Computed values

Q: What does r2SCAN+rVV10 give for PH₃ on NH₂/H-terminated GaN(10-10), one NH₂ per top Ga and one H per top N (adsorbed as the whole molecule, 1.01 per square nanometre)?
A: The shortest nonbonded distance from adsorbate P to surface N is 3.26 Å and the largest change in P-H bond length on adsorption is 0.006 Å.